Calculated properties

Al3CuNiPt3 (No. 146), substitutional Li on the Ni site, 1 out of 4 | r2SCAN | substitution energy -0.1 eV
Ga9Ir2Ba (No. 191) | MS-B86bl | electronic DOS in a window of about ±0.4 eV centered on the Fermi energy 0.198 states/eV per atom
Sc7BCl12 (No. 148), substitutional Ti on the Sc site (next to 6 Cl), 1 out of 14 | r2SCAN | a-axis lattice constant 13.12 Å | c 8.859 Å | average distance from the dopant site to its 6 nearest neighbors 2.542 Å | volumetric strain based on volume per atom 0.329 %
Sr2AsI, (11-20)-cut slab, ~9 Å thick, indexed on the ordered crystal's axes, outermost As replaced by N | BEEF-vdW | valence band maximum below the vacuum level 3.1 eV
Zn2Au2Ti (No. 63), neutral Zn vacancy (14-fold site), cell size N_atoms = 30 | r2SCAN | avg. 1NN radial relaxation around the defect (+ outward, − inward) -0.077 Å | maximum host-atom displacement 0.470 Å
Rh4PtGa5 (P4/mmm), (110) surface, 6.2 Å film | HSE06 | calculated band gap 0.0 eV
CrAgP2S6 (No. 13), atomically thin sheet, 1L nanosheet | rVV10 (remark: not the ground state) | valence band maximum below the vacuum level 6.2 eV
W2Ta2S7Se (No. 8), atomically thin sheet, 1L nanosheet | HSE06+D3(BJ) (remark: doubtful) | valence band maximum below the vacuum level 6.1 eV
Cu2MgSiSe3Te (No. 8), (010) surface, 8.2 Å thin film | optPBE-vdW (remark: doubtful: it includes the strain energy of another functional's geometry) | specific surface energy 0.5 J/m^2
Nb6Mn5Ru (Immm) | HSEsol | electronic DOS in a window of about ±0.4 eV centered on the Fermi energy 0.304 states/eV per atom
CoSc5 (No. 12) | PET-OMat-S (machine-learned potential) | volume 22 A^3/atom
Ga2Cu8ScGd (No. 115) | r2SCAN | volume 14 A^3/atom
ZrTiAg (P4/nmm), (110) surface, 9.8 Å film | SevenNet-l3i5 (machine-learned potential) | specific surface energy 1.1 J/m^2
CrNb4N5 (No. 87), (001) surface, 4.3 Å thin film | HSE06 | electronic DOS in a window of about ±0.2 eV centered on the Fermi energy 0.220 states/eV per atom | spin polarization around the Fermi energy -41.62 % | largest atomic spin magnetic moment 3.213 μ_B
Al5CuRu4, (110)-cut slab, thickness ≈ 9 Å, indexed as {310} in the underlying cubic cell, Pt substituted for the outermost Ru | HSE12s | calculated band gap 0.0 eV
Ti2N (No. 162), (10-11) surface, 12.9 Å thin film | r2SCAN | specific surface energy 2.4 J/m^2
PtTiSe3Te (No. 156), neutral H interstitial, 24-atom supercell, referenced to the pure elements | r2SCAN+rVV10 (remark: doubtful: it includes the strain energy of another functional's geometry) | ΔEf 0.9 eV
AlFrPo2 (No. 15), (001) surface, 12.3 Å thin film | r2SCAN | specific surface energy 0.3 J/m^2
MoW3Ta3 (No. 160), (11-20) surface, 4.5 Å thin film | r2SCAN | electronic DOS in a window of about ±0.2 eV centered on the Fermi energy 1.084 states/eV per atom
CuAg2Co2 (No. 160), neutral Co-on-Ag antisite defect (next to 6 Ag, 3 Co and 3 Cu), 35-atom supercell, referenced to the pure elements | PBEsol | ΔEf 0.0 eV
GaTi2 (No. 139), neutral Ga vacancy, in the gallium-rich limit, using a cell of 27 atoms | HSE06 (remark: doubtful: it includes the strain energy of another functional's geometry) | ΔEf 1.9 eV
Cd3HgSe2Te2 (Pm) | r2SCAN | a-axis lattice constant 7.779 Å | unit-cell edge length b 4.502 Å | c 7.787 Å
Zn3Cd3Se5Te (No. 8) | PBEsol | formation energy -0.6 eV per atom
A15 SnTa3, substitutional Sb on the Ta site, 1 out of 24 | PBEsol | substitution energy 0.8 eV
Ni2PdTi2 (No. 127) | TM | electronic DOS in a window of about ±0.2 eV centered on the Fermi energy 0.573 states/eV per atom
Cd2OSe (Pnma), (100) surface, 6.0 Å film | PBEsol | electron affinity (EA) 4.6 eV
Au3Co2Hf3 (No. 189), substitutional Pt on the Au site, 1 out of 9 | PBEsol | electronic DOS in a window of about ±0.4 eV centered on the Fermi energy 0.640 states/eV per atom
Pt3CaB (No. 187), neutral N interstitial, cell size N_atoms = 30 | r2SCAN+SOC | electronic DOS in a window of about ±0.4 eV centered on the Fermi energy 0.297 states/eV per atom
AuBa2Se (No. 59), (100) surface, 9.1 Å thin film | LDA | electronic DOS in a window of about ±0.2 eV centered on the Fermi energy 0.524 states/eV per atom
Ag2Pd5Te (No. 107), substitutional Se on the Te site, 1 out of 4 | HISS | electronic DOS in a window of about ±0.4 eV centered on the Fermi energy 0.259 states/eV per atom
ZnPd6La2 (No. 164), neutral Pd vacancy, 27-atom supercell, referenced to the pure elements | PBEsol | ΔEf 1.5 eV
Ag2MgTeSe4 (No. 74), substitutional In on the Mg site, 1 out of 4 | r2SCAN | electronic DOS in a window of about ±0.4 eV centered on the Fermi energy 0.158 states/eV per atom